[PET-MAD-S 1.6 (machine-learned potential)] rhombohedral Cd2STe (R3m, No. 160), (11-20) slab, 4.4 Å slab: surface energy per unit area = 0.25 J m⁻²
[PBEsol] tetragonal SrMg2Sn2 intermetallic (P4/nmm, No. 129), (100) slab, 7.1 Å slab: surface energy per unit area = 0.64 J m⁻²
[PET-OMat-S (machine-learned potential)] tetragonal Ta4Nb intermetallic (I4/m, No. 87), (001) slab, 9.8 Å slab: surface energy per unit area = 2.43 J m⁻²
[PBEsol] cubic MoAl intermetallic (Fd-3m, No. 227), (001) slab, 4.6 Å slab: surface energy per unit area = 2.58 J m⁻²